| Compound | Case | Method | Remark | Bond length averaged over cation layer 1 as counted from each of the two surfaces [Å] | Bond length averaged over cation layer 2 as counted from each of the two surfaces [Å] | Bond length averaged over cation layer 3 as counted from each of the two surfaces [Å] | Bond length averaged over cation layer 4 as counted from each of the two surfaces [Å] |
|---|---|---|---|---|---|---|---|
| freestanding (110)-oriented monoclinic ZrO2 (P21/c) thin film with a thickness of 8 cation layers | surface loading of 1 NH3 for every 39 Å² of each face | r2SCAN+rVV10 | not checked against measurements | 2.098 | 2.139 | 2.135 | 2.141 |